Simulation summary

PET-OMat-S (machine-learned potential) run on Cd2Hg2S3Te in Pm, #6, Cd_Hg^{0} (next to 3 S and 1 Te), 32-atom simulation cell, with respect to the elemental phases finished: energy of formation = -0.92 eV
PBEsol run on Sc3RhAl3Si2 in P-62m, #189, (10-10) face, slab thickness = 11.4 Å finished: γ_surf = 1.67 J/m²
PBEsol run on Sr2CoWO6 in I4/m, (100) surface, 5.5 Å film (remark: not the ground state) finished: E_vac − E_CBM = 3.90 eV
r2SCAN run on MgCd3SeTe3 in R3m, neutral Te vacancy (site 3 of 3), 32-atom cell finished: theoretical widest band gap in the vicinity of the Fermi level = 0.936 eV, theoretical gap between the highest occupied and lowest unoccupied levels = 0.936 eV
PBEsol run on Ca2VMnO7 in Cm, #8, Va_O^{0} (site 4 of 5), 33-atom simulation cell finished: total spin moment per cell = 8 μB, max. atomic spin moment ms = 2.168 μB
LDA run on Y5Zn2Bi in I4/mcm, #140, Vac_Y^{0} (12-fold site), 32-atom simulation cell finished: average DOS within approximately ±0.4 eV of the Fermi level = 0.999 states/eV per atom
mBEEF run on Al4Ni3Ag in P-4m2, #115 finished: average DOS within approximately ±0.4 eV of the Fermi level = 0.336 states/eV per atom
PBEsol run on MnFe7Pt3Ni3 in P4mm, #99 (remark: doubtful: the cell is unstable against strain in DFT) finished: elastic modulus C11 = 190.9 GPa, elastic modulus C12 = -139.9 GPa, elastic modulus C13 = 108.9 GPa, elastic modulus C33 = 273.0 GPa, elastic modulus C44 = 125.3 GPa
PBEsol run on BiNbO4 in I4_1/a, #88, (001) face, slab thickness = 8.4 Å finished: E_vac − E_VBM = 6.98 eV
r2SCAN run on In3NAsSb in Cm, #8 finished: a-axis lattice constant = 13.85 Å, b lattice parameter = 4.123 Å, lattice parameter c = 5.837 Å, density ρ = 6.090 g/cm^3, average nearest-neighbor distance = 2.372 Å, cell angle beta (conventional cell) = 114.7 deg
LDA run on In3Ti2SnO6 in C2/m, #12 finished: magnetic moment = 0.12 μ_B/atom
LDA run on MgHg5SeTe5 in P1, #1, Vac_Hg^{0} (site 3 of 5), 36-atom simulation cell finished: theoretical gap between the highest occupied and lowest unoccupied levels = 0.000 eV
HSE06 run on MgPdCuO4 in Imma, #74, Vac_Pd^{0}, 28-atom simulation cell, with respect to the elemental phases (remark: doubtful: it includes the strain energy of another functional's geometry) finished: energy of formation = 6.50 eV
r²SCAN+rVV10 run on Nb2Cr3Al in R-3m, #166, In_Al, 1/4 substitution finished: energy of substitution = 1.75 eV
r2SCAN run on ZrTiSn in P4/nmm, #129, (101) face, slab thickness = 10.6 Å finished: work function Φ = 2.84 eV
optPBE-vdW run on Au5Cu, (010) film, about 8 Å thick ({11-20} on the underlying hexagonal axes) finished: work function Φ = 5.21 eV
SevenNet-0 (machine-learned potential) run on BiGaO3 in P2_1/c, #14 finished: volume per atom = 15.0 Å³/atom
r2SCAN run on MgIn2As2 in P6_3/mmc, #194 finished: E_form = -0.41 eV per atom
mBJ run on BaSrNiF6 in P3m1, #156 finished: magnetic moment = 0.22 μ_B/atom
HISS run on CaSe2O5 in C2/c, #15, (001) face, slab thickness = 13.4 Å finished: theoretical energy band gap = 5.62 eV
HISS run on LiNbO3-type MgTiO3 in R3c, (11-20) surface, 10.1 Å film finished: theoretical direct gap Eg,dir = 5.349 eV; vs experimental value: bulk MgTiO3 (R-3): band gap = 3.7 eV (298 K)
r2SCAN run on TiGeO4 in C2/m, #12, (110) face, slab thickness = 3.5 Å finished: theoretical direct gap Eg,dir = 3.330 eV
rVV10 run on Zn3SSeTe in Imm2, #44, (100) face, slab thickness = 4.0 Å finished: E_vac − E_CBM = 3.52 eV
r2SCAN run on MgSc4C2S in P-6m2, (11-20) surface, 6.7 Å film finished: work function Φ = 2.88 eV
r2SCAN run on Li2O in Pnma, (010) surface, 9.3 Å film finished: E_vac − E_VBM = 3.96 eV
r2SCAN run on Mg2FeO4 in I4_1/amd, #141, Vac_O^{0}, 28-atom simulation cell, with respect to the elemental phases finished: energy of formation = 1.38 eV
r²SCAN+SOC run on Ba3Sr3Ca8 in P-1 finished: average DOS within approximately ±0.4 eV of the Fermi level = 1.261 states/eV per atom
r2SCAN run on Fe4Pt2Pd2Ni, slab cut parallel to the (100) plane, thickness t ≈ 11 Å (ordered-cell indices) finished: average DOS within approximately ±0.2 eV of the Fermi level = 0.695 states/eV per atom, spin polarization around the Fermi energy = -50.76 %, max. atomic spin moment ms = 3.231 μB
r2SCAN run on Mg2Cd3STe4 in R3m, #160, (11-20) face, slab thickness = 4.5 Å finished: E_vac − E_VBM = 5.92 eV
DSH run on H2PbAlO2F3 in P-1, neutral F vacancy (next to 1 Al), 36-atom cell finished: theoretical widest band gap in the vicinity of the Fermi level = 4.582 eV, theoretical gap between the highest occupied and lowest unoccupied levels = 2.601 eV, total spin moment per cell = 1 μB, max. atomic spin moment ms = 0.154 μB
r2SCAN run on InGa2Al2Sb5 in Cm, #8, Si_Ga (site 1 of 2), 1/6 substitution (remark: doubtful) finished: energy of substitution = 1.46 eV
PBEsol run on BaSrMg2Bi4 in I4mm, #107, (100) face, slab thickness = 11.6 Å finished: average nearest-neighbor distance = 3.100 Å, distance between the top and bottom atomic planes of the slab = 9.817 Å, minimum distance between any two atoms = 2.792 Å